First-principles data

r2SCAN run on BiInTe in Pnma, Sb on the Te site (Sb_Te), with 12.5% antimony finished: a = 17.29 Å, unit-cell edge length b = 4.440 Å, lattice parameter c = 5.622 Å, mean distance between the dopant and its 3 nearest neighbours = 2.836 Å, change in average atomic volume = -0.357 %
SOGGA run on Cu₂Au₄Ba₃ in C2/m finished: near-Fermi-level density of states (DOS, window half-width ≈ 0.2 eV) = 0.397 states/eV per atom
PBEsol run on ordered CoSn₀.₅Ge₀.₅ (001) in P2₁/c, d_slab = 10.7 Å finished: net spin moment = 0.11 μ_B/atom
r2SCAN run on MoKCs₂F₆ in Fm3̄m finished: largest atomic spin magnetic moment = 1.972 μ_B
PBEsol run on Co₇Nb in Fm3̄m finished: a = 7.083 Å
rev-vdW-DF2 run on Y4PtSe2S in P2/m, Hf substituting for Y (next to 2 Pt, 1 S and 3 Se), 1 in 16 (remark: doubtful: it includes the strain energy of another functional's geometry) finished: substitution energy = 1.20 eV
r2SCAN run on Na₃Sr₂CaSb₂Bi in Amm2, neutral Sr on the Ca site (Sr_Ca), 36-atom simulation cell finished: average outward relaxation of the first-neighbor shell around the defect = 0.028 Å, max. displacement of host atoms = 0.052 Å
PBEsol run on BiWSc₂O₈ (010) in Cmmm, d_slab = 10.3 Å finished: E_surf = 0.57 J m-2
PBEsol run on Ga₆Ti in P6₃/mmc, Sc on the Ti site (Sc_Ti), 1 out of 6 finished: substitution energy = -0.38 eV
MS-PBEl run on HfSc₃C₂S₂ in P3m1 finished: near-Fermi-level density of states (DOS, window half-width ≈ 0.4 eV) = 0.253 states/eV per atom
r2SCAN run on Ir₂SrSi₂ (100) in P4/nmm, d_slab = 6.2 Å finished: E_surf = 1.36 J m-2
r2SCAN run on CsCu2Cl2I in P21/m finished: calculated Eg (direct) = 2.471 eV
HSE06 run on SnGa₂La₂ in P4/mbm, neutral La on the Ga site (La_Ga), 30-atom simulation cell finished: near-Fermi-level density of states (DOS, window half-width ≈ 0.4 eV) = 0.478 states/eV per atom
PBEsol run on Ti₂TeSe₆, vanadium on the Te site in a sheet, 1 out of 5 finished: work function = 5.32 eV
SevenNet-l3i5 (machine-learned potential) run on AgBO2 in I-42d finished: min. optical phonon freq. at Γ (imag. as negative) = 98.29 cm-1
r²SCAN+SOC run on ZnIr₃Ru₂ (110) in P4/mmm, d_slab = 5.7 Å finished: work function = 5.08 eV
DD-r²SCANH run on Ba3FeO4 in R-3c, Ga substituting for Fe, 1 in 4 (remark: doubtful) finished: total spin magnetic moment of the cell = 11 μ_B
HSE06 run on TiPd3 in I4/mmm, (100) surface, 5.8 Å film finished: near-Fermi-level density of states (DOS, window half-width ≈ 0.2 eV) = 0.614 states/eV per atom
revTPSS run on NbTiSi₄ in F222 finished: near-Fermi-level density of states (DOS, window half-width ≈ 0.4 eV) = 0.285 states/eV per atom
PBEsol run on AuSc, slab model of the (110) surface, thickness of about 14 Å, with substitution of the outermost Sc by Mn finished: net spin moment = 0.73 μ_B/atom
HSE06 run on In₂Ti₂N in R3̄m, neutral In on the Ti site (In_Ti), 35-atom simulation cell finished: near-Fermi-level density of states (DOS, window half-width ≈ 0.4 eV) = 0.327 states/eV per atom
r²SCAN+SOC run on IrZr₂P (001) in P2₁/m, d_slab = 21.2 Å (remark: doubtful: it includes the strain energy of another functional's geometry) finished: E_surf = 1.88 J m-2
PBEsol run on Heusler GaCo₂V finished: net spin moment = 0.50 μ_B/atom [measured: saturation moment per atom = 0.487 μB (at 4.2 or 5 K)]
LDA run on WTaSi₄ (110) in P4/mmm, d_slab = 4.6 Å finished: near-Fermi-level density of states (DOS, window half-width ≈ 0.2 eV) = 0.632 states/eV per atom